Simulation summary

compound, space group, system, method, remark, result
Zr(MeCp)(CH3) adsorbed on Al-terminated D023-ZrAl3(110), -, -, rev-vdW-DF2, -, total net Bader charge summed over the adsorbate atoms 0.02 e; change in work function due to adsorption of one adsorbate per 1.47 nm² -0.48 eV; highest adsorbate normal-mode frequency (harmonic approximation) 3144 cm⁻¹
HBr attack on an In(OH)2(H2O)-SbH2 cluster representing InSb with In–Sb bond rupture in aqueous medium, -, "3 additional explicit water molecules, 1 M preassociated etchant, incoming ligand binds to the metal first", ωB97M-V/SMD//B3LYP-D4, this method missed its lab check; the vibrations don't confirm a saddle; includes the metal's uptake of water; the metal may hold too few waters, electronic energy of TS1 (In–Br bond formation) relative to the isolated reactants -113.2 kJ/mol
amorphous Ga-Zn-O with Ga:Zn = 1:5, -, "O atom (neighbours Ga at 1.85 Å (which has 4 O), Zn at 1.94 Å (4 O), Zn at 1.99 Å (4 O); 2.36 Å from the defect) at an O vacancy (charge +2; the missing O was bonded to 1 Ga and 2 Zn; nearest metals Zn at 2.0 Å, Zn at 2.7 Å, Ga at 2.7 Å, Zn at 2.8 Å and Zn at 3.0 Å), broadening = 1 eV, energy calibrated to expt. ZnO peak", LAK with a full core hole on r2SCAN geometries, such values missed their lab check; a learned potential made the glass; includes a lasting rearrangement of the glass, "O K-edge onset energy (σ = 0.25 Mb) 531.51 eV; O K-edge XAS centroid (528–548 eV) 538.68 eV; position of the 1st of 4 absorption peaks at the O K edge 534.5 eV; photon energy of O K-edge absorption peak 2 of 4 536.6 eV; O K-edge absorption peak energy (3rd of 4 peaks) 538.6 eV; E_peak (O K-edge XAS, peak 4 of 4) 540.9 eV"
Si vacancy near the interface of Al2O3 on the (0001) face of 4H-SiC, -, "Si-face 4H-SiC (0001) with Al2O3, interface 1, site 0.8 Å inside the 4H-SiC bonded to 3 C atoms and 1 O atoms", DFT (r2SCAN), one site in one model; the defect moves or rebonds away from this site; includes a wider rearrangement of the stack; not converged with the cell's size; a broken-symmetry spin state; the same calculation in HSE06 missed its lab check, U_eff (q = -2) -0.93 eV
p(2×2) asymmetric-dimer reconstruction of clean Ge(100), -, "N atom (in C8H24N4Ta; bonded to 2 C and Ta; N-C 1.45 to 1.46 Å, N-Ta 2.04 Å) of the adsorbed product of the step Ta(NMe2)5 → Ta(NMe2)4* + NMe2*, at a coverage of 0.78/nm²", r2SCAN ΔSCF on r2SCAN+rVV10 geometries, not checked against measurements; the product may have lower forms, "N 1s BE shift, ref. N bonded to 2 C and Ta in gaseous Ta(NMe2)5, averaged over 5 such atoms 0.40 eV; initial-state component of the N 1s core-level shift (CLS) with respect to N bonded to 2 C and Ta in the free Ta(NMe2)5 molecule, averaged over the 5 such atoms 1.89 eV; final-state component of the N 1s XPS shift relative to N with 2 C and Ta neighbors in gaseous pentakis(dimethylamido)tantalum, a mean over 5 such atoms -1.49 eV"
O_i close to the Si(001)–HfO2 boundary, -, "6.5 Å into the amorphous HfO2 from interface 1, the upper (001) face of Si against HfO2, bonded to 3 Hf + 1 O at charge 0, bonded to 3 Hf at charge -2", DFT (r2SCAN), one site in one model; shallow levels aren't counted; includes a wider rearrangement of the stack; its depth differs with its charge, stable defect charge state q from VBM to CBM of Si -2 e
amorphous In-Ga-O with In:Ga = 1:5, -, "Ga atom (bonded to 5 O; to 4 O without the defect; 2.46 Å from the defect) at interstitial H (charge -1; as H on metal; nearest metals In at 1.8 Å, Ga at 2.5 Å, Ga at 2.7 Å, Ga at 2.9 Å and Ga at 3.0 Å)", LAK on r2SCAN geometries, such values missed their lab check; a learned potential made the glass; usually not the lowest form at this charge, ⁷¹Ga quadrupole coupling constant (C_Q) -21.0 MHz
"aqueous conversion of [Co(SO4)2(H2O)4]⁻ (octahedral, singlet, ligand bound by 2 sulfuryl O) to [Co(SO4)2(H2O)4]⁻ (octahedral, quintet, ligand bound by 2 sulfuryl O)", -, "ligand, in any protonation state: sulfate", r2SCAN-D4/SMD//B3LYP-D4 with no outer waters, not checked against measurements, ΔG⦵ at 25 °C 21.8 kJ/mol
"hydroxylated monoclinic HfO2(-111), with 2.3 terminal OH and 2.3 bridging OH per nm²", -, "band of the bend of OH bonded to Hf (one mode per cell) at the reacting site before the step OH* + MeSO3H → O3SMe* + H2O, 1.3 nm² cell", rev-vdW-DF2, not checked against measurements, surface-normal component of the infrared intensity per cell 23 km/mol
α-quartz GeO2, P3121, "H(i)-V(O), charge -1, atom: O with 1 H at 0.97 Å, 2 Ge at 2.01 to 2.02 Å and 2 O at 2.52 to 2.53 Å, part of the defect", PBEsol ΔSCF on r2SCAN geometries, such values missed their lab check, binding-energy shift of the O 1s photoemission peak from its position in the defect-free material -0.87 eV
one Si atom on free-standing pristine graphene, -, -, r2SCAN+rVV10, r2SCAN+rVV10 missed the one such barrier measured; bonds of the sheet break open, saddle-point energy for passage through the sheet relative to the isolated atom 6.02 eV
amorphous In-Ga-O with In:Ga = 1:1, -, "Ga atom (bonded to 4 O; 3.46 Å from the defect) at an O vacancy holding one H (charge -1; as H on metal; the missing O was bonded to 1 In and 2 Ga; nearest metals Ga at 1.7 Å, In at 2.0 Å, Ga at 3.0 Å, Ga at 3.5 Å and Ga at 3.5 Å)", HSE06 on r2SCAN geometries, "such values missed their lab check; a learned potential made the glass; it may ionize in a larger cell; metals trap two of the electrons, and in HSE06 such forms are almost never as stable as charge +1; includes a lasting rearrangement of the glass", ⁷¹Ga quadrupole coupling constant (C_Q) -22.3 MHz
H3PO4 attack on a Ge(OH)3-OGe(OH)3 cluster representing GeO2 with Ge–O bond rupture in aqueous medium, -, "associative attack at 1 molar etchant, with 4 more water molecules included explicitly", PBE0-D3(BJ)/SMD//B3LYP-D4, this method missed its lab check, Gibbs free energy of the product complex relative to the separated reactants at 25 °C 5.1 kJ/mol
surface reaction CH3CH2I_ads → CH3CHI_ads + H_ads on single-crystal W(110), -, -, rev-vdW-DF2, "this method missed its lab check; the path may rise further; only an estimate, as no saddle converged; a reactant or product has no intact minimum; further bonds break past the saddle", activation barrier relative to the adsorbed reactant 0.11 eV; saddle-point energy with respect to the gaseous reactant -1.24 eV
CH3CCHC(CH3)O(ads) on RuAl(110) with Al/Ru termination, -, -, RPBE//rev-vdW-DF2, the same calculation in rev-vdW-DF2 missed its lab check, "ΔEf (vs. CH4(g), H2O(g), H2(g)) 5.76 eV"
reaction Al(CH3CH(CH2)CH3)(dmap)* → Al(CH3CH(CH2)CH3)* + dmap* on Al/Cu-terminated θ-CuAl2(101), -, dmap: 1-dimethylamino-2-propoxide, harmonic transition-state theory on RPBE//rev-vdW-DF2, -, "log10(k1/s⁻¹), forward step, T = 200 °C 3.0; log10(k1/s⁻¹), forward step, T = 300 °C 4.9; log10(k1/s⁻¹), forward step, T = 400 °C 6.2; log10 of the backward rate constant in site⁻¹ s⁻¹ at 300 °C and unit coverages 7.1"
tetragonal TiAlN2, I41/amd, "vacancy-mediated bismuth diffusion, ordered compound, not a random alloy, X_N–V_N pair (X = migrating atom)", DFT (r2SCAN), this method missed its lab check; diffusion in real samples may be far faster, equilibrium-vacancy diffusion activation energy with the chemical potential set by N2 6.51 eV
tetragonal Ta4N3, I4/mmm, "Zr(Ta), NaCl-type lattice with ordered vacancies, most favourable of the nonequivalent sites", DFT (r2SCAN), not checked against measurements; the ideal crystal is unstable in this method, heat of solution of zirconium (references: bulk Zr and bulk Ta) -1.34 eV
a 2-atom Re cluster on Ag(111), -, unreacted with the surface, RPBE, the same calculation in r2SCAN+rVV10 missed its lab check, relative energy of the upright or heaped isomer with respect to the flat-lying isomer 0.65 eV
antiferrodistortive SrTiO3, -, "W(Ti), charge +1, spin 1/2, about C1 symmetry, nucleus: Ti with 6 O at 1.88 to 2.03 Å, 3.95 Å from the atom with the most spin", r2SCAN on HSE06 geometries, "hardly checked against measurements for such a metal; some of the distortion may be the host's own; the orbital term is left out, and may be large; in a test radical the isotropic part was over 25% off the all-electron value", dipolar hyperfine constant T for ⁴⁷Ti (A∥ = a_iso + 2T) 1.21 MHz
rock-salt PbSe, -, B(Pb), HSE06 + a hydrogenic model with r2SCAN's band mass, "spin-orbit coupling matters here, and is left out; this method missed its lab check", (0/+1) charge transition level above the VBM 0.72 eV; donor ionization energy (0/+1) 0.00 eV
silicon at the Σ5 (310)[001] symmetric tilt grain boundary in bcc tantalum, -, "most stable solute configuration, Γ = 1/1.04 atoms/nm²", DFT (r2SCAN), -, closest Si-Ta separation at the solute atom 2.64 angstrom; Bader charge on the Si solute atom -1.43 e; Voronoi volume of the Si solute 15.8 Å^3
atomic Al adsorbed on Al/Rh-terminated RhAl(110) precovered with 4.9 AlCl per nm², -, in-plane cell area 1.01 nm², RPBE//rev-vdW-DF2, the same calculation in rev-vdW-DF2 missed its lab check on clean surfaces, formation energy relative to the Al bulk phase 0.07 eV; adsorption energy difference from the bare surface (positive if weaker) 0.43 eV
the reaction SiH2Cl2* → SiHCl2* + H* on Ni/Si-terminated NiSi(111) precovered with 0.6 iPr-dad per nm², -, "1.54 nm² cell, iPr-dad: 1,4-diisopropyl-1,4-diazabutadiene", rev-vdW-DF2, -, "d(Si–H) at the transition state for the bond being cleaved 1.58 angstrom; rigid-slab imaginary frequency at the first-order saddle point, given as a positive number 43 cm⁻¹; q_Bader(ads) at the TS -0.15 e; zero-point energy correction to the forward activation energy -0.01 eV"